Compound, Symmetry, observed, Theory, Heat of formation [eV per atom]
C15 TaCo₂, "Fd3̄m, No. 227", -, "r2SCAN, corrected for spin-orbit coupling", -0.11
thortveitite-type manganous pyrophosphate, -, -, HSEsol, -2.40
scacchite (manganese dichloride), -, formation enthalpy -481.3 kJ/mol (298 K), vdW-DF2, -1.38
La₃Te₄, "I4̄3d, No. 220", -, AM05, -1.60
EuBiW₂O₉, "Pnma, No. 62", -, HSE06, -2.19
lithium tungsten oxide-I, -, "formation enthalpy -1603.7 kJ/mol, or -2.3745 eV/atom (hexagonal, 298 K)", HSE06+D3, -2.25
Pb7Bi4Se13, C2/m, -, r2SCAN-L, -0.57
BaMn2Sb2, I4/mmm, -, LDA, -0.23
tetragonal palladium(II) sulfide, -, formation enthalpy -75 kJ/mol, revTPSS, -0.27
inverse Heusler Fe₂CoSi, "F4̄3m, No. 216", -, PBE0, -0.22
IrS₂ (iridium(IV) sulfide), "Pnma, No. 62", formation enthalpy -33 kcal/mol (298 K), "MACE-MPA-0 (a learned potential that was trained on PBE), at its own relaxed structure and not DFT's", -0.35
monoclinic bismuth manganese trioxide, "C2/c, No. 15", -, PBE+U, -1.70
Cu₃SbSe₃, "Pnma, No. 62", "formation enthalpy -0.2428 eV/atom (298 K, EMF)", HSE06+D3, -0.22
rock-salt gadolinium monoarsenide, -, formation enthalpy -74.4 kcal/mol (NaCl structure), vdW-DF3-opt2, -1.58
Hf₃Ge₂, "P4/mbm, No. 127", -, revPBE+D3, -0.81
β-pyrochlore RbOs₂O₆, -, -, MS2, -1.17